Simulation summary

1. isolated W(ads) on biaxially strained Rh(111) (ε = −1.5%, compressive): GGA-PBEsol (remark: the same calculation in r2SCAN+rVV10 missed its lab check on metal adatoms) energy change on adsorbing an isolated atom on the surface (negative if bound) -7.080 eV
2. RuSi (Pm-3m), vacancy-assisted Sn migration, Sn on an Ru site next to an Ru vacancy, the lowest-energy complex having Sn shifted to Si's site, μ limits set by elemental references or spontaneous vacancies, other phases excluded: optB86b-vdW on r2SCAN geometries (remark: the same calculation in r2SCAN missed its lab check; may not be converged with the cell's size; an upper bound; diffusion in real samples may be far faster) activation energy of diffusion with equilibrium vacancies, Ru-rich 3.95 eV, activation energy of diffusion with equilibrium vacancies, Si-rich 3.35 eV
3. amorphous indium-gallium oxide (1:2 In:Ga), O atom (bonded to 2 Ga at 1.79 to 1.80 Å), quenched, defect-free, sample ID 8: LAK on r2SCAN geometries (remark: such values missed their lab check; a learned potential made the glass; the sign means little, as η is near 1) electric quadrupole coupling constant C_Q of the O-17 nucleus 4.43 MHz
4. one boron atom introduced into the amorphous Ru50Ta50 structure, in one cell, at the highest saddle of the easiest endless path, with nearby atoms Ru 1.97, Ru 2.00, Ru 2.00, Ta 2.25, Ru 2.51 Å away: r²SCAN (remark: a learned potential made the glass) ωim of B in the fixed host, lowest of three modes 265 1/cm, ν2 of B (fixed host, ν1 ≤ ν2 ≤ ν3) 694 1/cm, highest of the three B vibrational frequencies with host atoms fixed 786 1/cm